| compound | space group | functional | result |
|---|---|---|---|
| ordered CsBa$_{0.75}$Sr$_{0.25}$Bi | I$\bar{4}$2m, No. 121 | DFT (PBEsol) | formation energy -0.71 eV per atom |
| ordered In$_{0.4}$Al$_{0.6}$P$_{0.4}$As$_{0.6}$ | R3m, No. 160 | DFT (PBEsol) | hole mass (harmonic mean over directions) 0.210 m_e; shear modulus (Hill average) 35.66 GPa; Young's modulus (Hill average) 91.39 GPa; elastic constant C11 123.7 GPa; elastic constant C12 45.55 GPa |
| PtCuGa$_4$ | P4/mmm, No. 123 | SOGGA | volume 16.4 Å³ per atom |
| ordered Hf$_{1.75}$Zr$_{0.25}$Al | Cm, No. 8 | DFT (PBEsol) | longitudinal speed of sound in a polycrystal 4.469 km/s; transverse speed of sound in a polycrystal 2.591 km/s; elastic Debye temperature 316.1 K |